Calculated properties

HSE gives orthorhombic ScCoGe (space group Pnma) (remark: the magnetic order is undecided) a largest local moment of 1.79 Bohr magnetons, a magnetic polarization J of 0.00 T and an energy by which FM order is favored over the best competing order of -38 meV per magnetic atom.
r²SCAN predicts that monoclinic Cr7Se12 (space group C2/m) has a B0 of 45 GPa.
r²SCAN gives orthorhombic Mo3Ge2Si4 (space group Fmmm) a modulus of rigidity of 180 GPa and an elastic modulus (E) of 417 GPa.
r²SCAN predicts that trigonal Hg2Sc3Hf3SnN5 (space group P3m1) (no spin) has a density ρ of 10.05 g cm⁻³, a cohesive energy Ec of 5.77 eV/atom and a DOS(EF) of 0.251 per eV per atom.
r²SCAN predicts that trigonal Hf6ON2 (space group P-31m) has a total magnetic moment per atom of 0.00 Bohr magnetons per atom.
r²SCAN+rVV10 gives rhombohedral Sr2Hf3Zn7 (space group R-3m) a density ρ of 7.26 g cm⁻³, a decomposition energy (negative if stable) of 12 meV atom⁻¹, a cohesive energy Ec of 3.23 eV/atom and a DOS(EF) of 0.50 per eV per atom.
r²SCAN predicts that monoclinic NdTm3S6 (space group P21/m) has a density ρ of 6.12 g cm⁻³ and a decomposition energy (negative if stable) of -9 meV atom⁻¹.
HSE predicts that scheelite-type LaAsO4 has a total (electronic + ionic) dielectric constant of 14.0.
r²SCAN gives hexagonal Hf2GeB2 (space group P-6m2) a total magnetic moment per atom of 0.00 Bohr magnetons per atom.
HSE gives orthorhombic TiSnSeS2 (space group Pnma) a calculated Eg^dir of 0.60 eV.
r²SCAN+rVV10 predicts that tetragonal CdIn2GeAs4 (space group I-42m) has a modulus of rigidity of 30 GPa and an elastic modulus (E) of 77 GPa.
r²SCAN gives the (10-12) face of hexagonal ScZr2SnN2 (space group P63/mmc) a γ_surf of 1.49 J/m^2.
r²SCAN+rVV10 gives the (170) face of orthorhombic NaPtGa2 (space group Cmcm) a γ_surf of 0.83 J/m^2.
r²SCAN+rVV10 gives cubic CoS (space group F-43m) a total magnetic moment per atom of 0.00 Bohr magnetons per atom.
HSE gives tetragonal Cu16In8Al7ReS32 (space group P-4) a calculated E_gap of 1.31 eV.
r²SCAN gives the (011) face of orthorhombic Ac3Cu4Ge4 (space group Immm) a γ_surf of 1.00 J/m^2.